[HSE] La2AgAs2O (C2/m), +0.8% uniaxial strain along [001]: longest distance from La to its first shell of neighbours = 2.494 Å, mean transverse strain = -0.273 %
[r²SCAN] orthorhombic InLaO3, -1.2% biaxial strain in the (001) plane: longest distance from La to its first shell of neighbours = 2.937 Å, strain normal to the (001) plane = 1.185 %